First-principles data

| formula | space group | system | theory | remark | E$_{form}$ [eV per atom] | measured |
|---|---|---|---|---|---|---|
| trigonal TiS$_{2}$ | P$\bar{3}$m1 | - | PET-OMat-S (machine-learned potential) | doubtful: it includes the strain energy of another functional's geometry | -1.3 | formation enthalpy = -400.8 kJ/mol (298.15 K) |
| Sr3Ta2NbO9 | P-3m1 | - | MACE-MPA-0 (machine-learned potential) | - | -3.0 | - |
| cubic KAg$_{3}$ | Pm$\bar{3}$m | - | RPBE | - | 0.2 | - |
| LiSrSbS3 | P21/c | - | PET-OMat-S (machine-learned potential) | - | -1.2 | - |
| orthorhombic Sb$_{2}$Te$_{3}$ | Pnma | - | SevenNet-0+D3(BJ) (machine-learned potential) | - | -0.1 | Sb2Te3 (rhombohedral, R-3m): formation enthalpy = -56.5 kJ/mol (298 K) |
| monoclinic Nb$_{2}$Se$_{3}$SBr$_{4}$ | Cm | - | SCAN | doubtful: it includes the strain energy of another functional's geometry | -1.0 | - |
| monoclinic GaNbS$_{2}$Se$_{2}$ | Pm | - | optB88-vdW | - | -0.7 | - |
| Sb2OS2 | - | sheet | DFT (r2SCAN) | - | -0.7 | - |
| C11b MoSi$_{2}$ | - | - | DFT-PBE | doubtful: it includes the strain energy of another functional's geometry | -0.5 | formation enthalpy = -131.9 kJ/mol (tetragonal) |
| orthorhombic InBr | Cmcm | - | DFT-PBE | - | -0.8 | formation enthalpy = -41.9 kcal/mol (298 K) |
| tetragonal CdAlGaSe$_{4}$ | I$\bar{4}$ | - | PET-OMAD-S+D3(BJ) (machine-learned potential) | - | -0.6 | - |
| orthorhombic Hf$_{2}$ZrVTiN$_{5}$ | Imm2 | - | DFT-PBE | doubtful: it includes the strain energy of another functional's geometry | -1.6 | - |
| orthorhombic ordered Ga$_{0.5}$Al$_{0.5}$N | Pmn2$_{1}$ | - | DFT-PBEsol | - | -1.1 | - |
| monoclinic In$_{2}$Hf$_{2}$O$_{7}$ | C2/m | - | vdW-DF2 | - | -2.7 | - |
| rhombohedral BN | - | - | rVV10 | - | -1.3 | formation enthalpy = -247.6 kJ/mol (r-BN (rhombohedral), 298 K, derived from measured w-BN to r-BN transformation enthalpy, transformation enthalpy calorimetry) |
| GaAlAs2 | Pmc21 | - | WC | - | -0.4 | - |
| KS | P-62m | - | DFT-PBE | - | -0.9 | formation enthalpy = -432.2 kJ/mol for K2S2 (298 K) |
| monoclinic Pd$_{2}$Co$_{3}$NiO$_{6}$ | C2/m | - | DFT-PBE | - | -0.8 | - |
| monoclinic Ta$_{4}$NbMoC$_{6}$ | Cm | - | r²SCAN+rVV10 | doubtful: it includes the strain energy of another functional's geometry | -0.6 | - |
| rhombohedral ordered MgSn$_{0.5}$Ge$_{0.5}$O$_{3}$ | R3 | - | DFT (r2SCAN) | doubtful: it includes the strain energy of another functional's geometry | -2.3 | - |
| orthorhombic Si$_{2}$CGe | Pmn2$_{1}$ | - | DFT-PBEsol | - | 0.2 | - |
| hexagonal FeRhSi | P$\bar{6}$2m | - | rev-vdW-DF2 | doubtful: it includes the strain energy of another functional's geometry | -0.4 | - |
| rhombohedral ordered CdS$_{0.2}$Se$_{0.4}$Te$_{0.4}$ | R3m | - | PET-MAD-S 1.6 (machine-learned potential) | - | -0.7 | - |
| B2 CaCd | Pm$\bar{3}$m | - | PET-OMat-S (machine-learned potential) | - | -0.4 | - |
| orthorhombic Hf$_{2}$InN$_{3}$ | Immm | - | PET-OMat-S (machine-learned potential) | - | -0.9 | - |
| monoclinic BaC$_{2}$N$_{2}$S$_{2}$ | C2/c | - | PET-OMat-S (machine-learned potential) | - | -0.6 | - |
| triclinic ordered Sb$_{2}$Se$_{1.5}$Te$_{1.5}$ | P$\bar{1}$ | - | DFT-PBE | doubtful: it includes the strain energy of another functional's geometry | -0.2 | - |
| Hf3ZrW2N6 | R3 | - | DFT (r2SCAN) | - | -1.1 | - |
| monoclinic In$_{2}$Al$_{3}$GaN$_{6}$ | Cm | - | PET-OMAD-S (machine-learned potential) | - | -0.8 | - |
| rhombohedral Nb$_{2}$Cd$_{3}$SbP$_{3}$ | R3m | - | PET-OMAD-S (machine-learned potential) | - | 0.0 | - |
| Pb4S2TeSe | Fmm2 | - | DFT (r2SCAN) | - | -0.6 | - |
| orthorhombic Ag$_{3}$PS$_{4}$ | Pmn2$_{1}$ | - | PET-OMAD-S+D3(BJ) (machine-learned potential) | - | -0.2 | - |